Computed values

compound, space group, system, functional, remark, result
Ga5IrTi6, "Immm, #71", -, r2SCAN meta-GGA, -, K_0 135 GPa
Al3GaLa4, "Pmm2, #25", -, r2SCAN meta-GGA, "metallic, and in good metals electrons carry most of the heat", B/G 2.79; v_l 3.62 km s⁻¹; transverse acoustic velocity 1.78 km s⁻¹; mean sound velocity v_m 2.00 km s⁻¹; characteristic Debye temperature Θ 193 K; minimum phonon thermal conductivity 0.42 W/mK
HfEuF7, "P21, #4", 151Eu Mössbauer resonance, r2SCAN meta-GGA, -, Eu isomer shift relative to EuF3 1.9 mm/s
Sn2PtPd5, "Pbam, #55", -, r2SCAN meta-GGA, -, L* 85; CIELAB red-green coordinate a* -1; b* value 3; chroma (C*_ab) 3